Within phonons alone in r²SCAN, at 300 K, Hf₈C₂N₃ (No. 12) is found to have a mean free path of electrons at 300 K in r2SCAN of 4.5 nm.

Within r2SCAN meta-GGA, La₃Ni₂Ga₃ (No. 63) is found to have a net moment of 0.00 μB/atom.

Within r²SCAN+rVV10, AgCuHgSnTe₄ (No. 82) is found to have a shear modulus of 16 GPa and a Young's modulus of 43 GPa.

Within r²SCAN with independent particles and HSE06's gap, at 589 nm, Bi₁₄MoO₂₄ (No. 1) (gap: HSE06, wavelength: 589, thickness: 500) is found to have a refractive index at 589 nm, if that lies below the direct gap of 2.344 and a birefringence at 589 nm, if that lies below the direct gap of 0.013.

Within r²SCAN+rVV10, the (121) In₂TeS₄ surface (No. 87) is found to have a surface energy of 0.47 J/m2.

Li2SbF5 (Cm) was studied in optB86b-vdW, where its energy of formation equals -2.73 eV/atom.

Within r2SCAN meta-GGA, Mo₂Co₂₁B₆ (No. 225) is found to have a largest atomic moment of 2.12 μB, a magnetisation of 1.03 T, a size of the spin polarisation at Fermi level of 44 % and a lead of parallel spins over the best other order of 20 meV per magnetic atom.

TiVB₃ (No. 63) was studied in r2SCAN meta-GGA, where its energy of formation equals -1.01 eV/atom.

Within Ziman's formula (on r²SCAN's electron-phonon coupling, with PBEsol's spin-orbit correction), LaTaSi3 (P63/mmc) is found to have a rise of the phonon-limited resistivity with temperature at 300 K in r2SCAN, with any correction for spin-orbit coupling of 0.393 % per K.

Within r²SCAN with the RPA's correction, a neutral vacant H site (VH) in Li₂PdH₂ (No. 139) is found to have an energy of a vacancy of the most electronegative element with the RPA's correction of 1.16 eV.

Within r2SCAN meta-GGA, Ba₃PtSb₂ (No. 62) is found to have a bulk modulus of 33 GPa.

LuWO4 (P2/c) was studied in r²SCAN+U+rVV10, where its energy of formation equals -2.97 eV/atom.

Ti₄CN (No. 14) was studied in r²SCAN+rVV10, where its bulk modulus equals 208 GPa.

Within Eliashberg theory (on r²SCAN's linear response, with PBEsol's spin-orbit correction), Hf₂Ge (No. 140) is found to have a Sommerfeld coefficient γ in r2SCAN, with any correction for spin-orbit coupling of 4.03 mJ/(mol K²), a superconducting temperature by anisotropic Eliashberg theory in r2SCAN, with any correction for spin-orbit coupling of 0.0 K, an electron-phonon coupling λ of 0.32, a superconducting temperature by isotropic Eliashberg theory in r2SCAN, with any correction for spin-orbit coupling of 0.0 K, a product of λ and the phonons' mean square energy in r2SCAN, with any correction for spin-orbit coupling of 80 meV² and a logarithmic mean energy of the phonons that couple of 14.3 meV.

Within r2SCAN meta-GGA, Hf₃MnIr₂ (No. 65) is found to have a depth of absorption at 30.4 nm by TDDFT of 7.1 nm, a depth of absorption at 58.4 nm by TDDFT of 9.3 nm, a reflectance at 30.4 nm by TDDFT of 3.8 % and a reflectance at 58.4 nm by TDDFT of 16.8 %.

Ni₃InSn₂ (No. 191) was studied in DFT (PBEsol), where its shear modulus equals 59 GPa and its Young's modulus equals 154 GPa.

Within r²SCAN+rVV10, the (110) Cu₃GaTe₄ surface (No. 31) is found to have a work function of 5.35 eV.

In the lab, CaMn2O4 (orthorhombic, Pbcm) shows an ordered moment of 3.6 μB (for Mn, 4.2 K). CaMn₂O₄ (No. 14) was studied in r²SCAN+U, where its largest atomic moment equals 3.27 μB, its magnetisation equals 0.00 T and its lead of parallel spins over the best other order equals -66.8 meV per magnetic atom.

Within r2SCAN meta-GGA, the (121) surface of VO (Pmmn) is found to have a surface energy of 1.94 J/m2.

Within r2SCAN meta-GGA, Li3BiS3 (R-3) is found to have an electronic permittivity of 5.94, a lowest optical vibration at Γ of 49 cm⁻¹, a highest vibration at Γ, with the longitudinal shift of 419 cm⁻¹ and a mean frequency of the polar vibrations of 111 cm⁻¹.

HgZn₂SeS₂ (No. 36) was studied in Boltzmann equation in r²SCAN+rVV10, where its share of the lattice thermal conductivity that is tunnelling between modes at 300 K by the Boltzmann equation in r2SCAN equals 5.30 %, its ratio of the best direction's lattice thermal conductivity to the worst's at 300 K by the Boltzmann equation in r2SCAN equals 1.49, its lattice thermal conductivity in its worst direction at 300 K by the Boltzmann equation in r2SCAN equals 1.67 W/(m K), its mean width of the phonons, as a share of their frequency, at 300 K by the Boltzmann equation in r2SCAN equals 2.66 % and its mean lattice thermal conductivity in r2SCAN with dispersion forces at 300 K equals 2.01 W/(m K).

Within r2SCAN meta-GGA, Pt2Mo-type MoNi₂ is found to have a root-mean-square Fermi velocity of 4.43 10⁵ m/s, a plasma frequency along a of 6.95 eV, a plasma frequency along b of 4.80 eV and a plasma frequency along c of 4.08 eV.

Ca5Ir6O18 (Im-3) was studied in r2SCAN meta-GGA, where its shear modulus equals 49 GPa and its Young's modulus equals 128 GPa.

Within r2SCAN meta-GGA, Tb₂Os₂Al (No. 71) (remark: 4f moments left out) is found to have a net moment of 0.00 μB/atom.

Within r2SCAN meta-GGA, the (010) SrNiIn₄ surface (No. 63) (non-spin-polarized) is found to have a work function of 3.97 eV.

CuCd₂GaS₄ (No. 8) was studied in Boltzmann equation in r²SCAN, where its share of the lattice thermal conductivity that is tunnelling between modes at 300 K by the Boltzmann equation in r2SCAN equals 4.93 %, its ratio of the lattice thermal conductivity in r2SCAN at 300 K in the best direction to that in the worst equals 1.61, its lattice thermal conductivity in r2SCAN at 300 K in the worst direction equals 1.89 W/(m K), its mean width of the phonons, as a share of their frequency, in r2SCAN at 300 K equals 4.3 % and its mean lattice thermal conductivity at 300 K by the Boltzmann equation in r2SCAN equals 2.47 W/(m K).

Ba₂Mn₂P₂O (No. 194) was studied in r²SCAN+rVV10, where its energy of formation equals -1.45 eV/atom.

Within Meep, on r²SCAN, La2Ru2Si2C (C2/m) is found to have a contrast of the mask's dense lines of 95.4 % and a mask's difference in best focus between two pitches of 6.2 nm.

La5CuBi3 (P63/mcm) was studied in r2SCAN meta-GGA, where its energy of formation equals -0.89 eV/atom.

The (100) surface of Cd4TeSe3 (Pmm2) was studied in r²SCAN+rVV10, where its surface energy equals 0.44 J/m2.

MgZrN₂ (No. 156) was studied in r2SCAN meta-GGA, where its volume equals 12.7 Å³/atom.

Cu2ZnMn3O8 (P4332) was studied in Boltzmann equation in r²SCAN+U (remark: without scattering by spins), where its ratio of the best direction's lattice thermal conductivity to the worst's at 300 K by the Boltzmann equation in r2SCAN+U equals 1.00, its lattice thermal conductivity in its worst direction at 300 K by the Boltzmann equation in r2SCAN+U equals 5.45 W/(m K), its mean lattice thermal conductivity at 300 K by the Boltzmann equation in r2SCAN+U equals 5.45 W/(m K) and its mean lattice thermal conductivity in r2SCAN+U at 300 K in grains of 50 nm equals 2.5 W/(m K).